Simulation summary

When mercury substituting for sodium in InNaGe (F-43m, No. 216) (1/8 substitution) is calculated with HSE06 hybrid DFT, the near-Fermi-level density of states (DOS, window half-width ≈ 0.4 eV) is 0.123 states/eV per atom.
When In2Zr6N (Fm-3m, No. 225) is calculated with SG4, the near-Fermi-level density of states (DOS, window half-width ≈ 0.4 eV) is 1.002 states/eV per atom.
We ran HSE06 hybrid DFT on TiHf4N5(110) (I4/m, No. 87) (5.0 Å thick film) and found that its E_vac − E_F is 2.65 eV.
We ran DFT (PBEsol) on tungsten substituting for vanadium in beta-copper(II) orthovanadate (1/4 substitution) (remark: not the ground state) and found that its ΔE_sub is 0.43 eV.
When sodium substituting for lead (site 1 of 3) in Pb5S2Te3 (R-3m, No. 166) (1/20 substitution) is calculated with r2SCAN meta-GGA, the lattice parameter a is 4.439 Å, the c is 54.51 Å, the ⟨d⟩ from the doped site to its 6 NNs is 3.201 Å and the relative change in mean atomic volume is -1.012 %.
When Co5Cr(100) (C2/m, No. 12) (3.7 Å thick film) is calculated with DFT (PBEsol) (remark: doubtful), the theoretical band gap E_g is 0.00 eV.
When PdHfSi(010) (P2_1/m, No. 11) (3.9 Å thick film) is calculated with r2SCAN meta-GGA, the theoretical minimum vertical band gap is 0.254 eV.
When SnPtLu (P31m, No. 157) is calculated with DFT (PBEsol), the near-Fermi-level density of states (DOS, window half-width ≈ 0.4 eV) is 0.361 states/eV per atom.